Computed values

transition-state theory on optB88-vdW//r2SCAN+rVV10 (no better than guessing on published processes) gives the initial uptake of bis(1-dimethylamino-2-propoxo)copper with no inhibitor on clean Cu(111) surface versus an a-SiO₂ surface with 4.1 OH groups per nm² (P_prec = 10 Pa) (remark: r2SCAN+rVV10 missed its lab check on sticking probabilities; first steps on ideal surfaces, not a film's selectivity; one patch of a glass that a learned potential made; the slab has a lower form; this approach missed its lab check on selectivity; uptake on Cu(111) may be too high) a log10 of the Cu(111)/SiO₂ uptake rate ratio at 150 °C of 0.0, a log10 of the Cu(111)/SiO₂ uptake rate ratio at 250 °C of 0.0 and a log10 of the Cu(111)/SiO₂ uptake rate ratio at 350 °C of 0.0.